Compound; System; Method; Remark; Segregation energy from the same sort of site in bulk NiAl (negative if bound) at the most stable site [eV]
Σ5 (310)[001] symmetric tilt GB in CsCl-type NiAl with P on Al sites; 1.29 solute atoms per nm²; PBEsol; not checked against measurements; -0.72